When ordered Ba0.5Sr0.5ZrO3 (No. 25) (3 GPa) is calculated with PBEsol, the electron effective mass is 0.48 m_e.
When SiGe (R3m) (+1% biaxial strain in the (11-20) plane) is calculated with PBEsol, the electron effective mass is 0.27 m_e.
We ran LDA on MgSnO2 (No. 99) and found that its electron effective mass is 0.57 m_e.
We ran PBE on PbGeTi2O6 (No. 123) (remark: doubtful) and found that its electron effective mass is 0.62 m_e.
We ran PBE+D4 on ordered GaTe0.25Se0.75 (No. 156) (uniaxial [1-100] strain of -1.5%) and found that its electron effective mass is 0.09 m_e.
We ran LDA on CaZrO2I2 (No. 99) and found that its electron effective mass is 0.71 m_e.
We ran AM05 on Na3SbS4 (I-43m) (remark: doubtful) and found that its electron effective mass is 0.79 m_e.
When InAlO3 (No. 160) is calculated with WC, the electron effective mass is 0.26 m_e.